[BEEF-vdW, on RPBE's structures] TiCu₄ [I4/m, tetragonal], (121) surface plane, slab: large: Cl adsorption energy (BEEF-vdW) = -1.89 eV, BEEF-vdW adsorption energy of OH = -1.45 eV, ΔΔE_ads(Cl − OH) from DFT with BEEF-vdW = -0.44 eV
[BEEF-vdW, on RPBE's structures] C49 titanium disilicide [Cmcm, orthorhombic], (131) surface plane, slab: large: Cl adsorption energy (BEEF-vdW) = -1.54 eV, BEEF-vdW adsorption energy of OH = -1.01 eV, ΔΔE_ads(Cl − OH) from DFT with BEEF-vdW = -0.53 eV
[BEEF-vdW, on RPBE's structures] AgMg8Cd7Te16 [Pm], (100) surface, slab: large: Cl adsorption energy (BEEF-vdW) = -0.73 eV
[BEEF-vdW, on RPBE's structures] Zn₂Al [P4/nmm, tetragonal], (103) surface plane, slab: large (remark: relaxed again to a volume 8% larger than its try's): Cl adsorption energy (BEEF-vdW) = -1.27 eV, BEEF-vdW adsorption energy of OH = -0.99 eV, ΔΔE_ads(Cl − OH) from DFT with BEEF-vdW = -0.27 eV
[BEEF-vdW, on RPBE's structures] Mg3BeGa5 [P321], (11-22) surface, slab: large: Cl adsorption energy (BEEF-vdW) = -2.06 eV, BEEF-vdW adsorption energy of OH = -1.83 eV, ΔΔE_ads(Cl − OH) from DFT with BEEF-vdW = -0.23 eV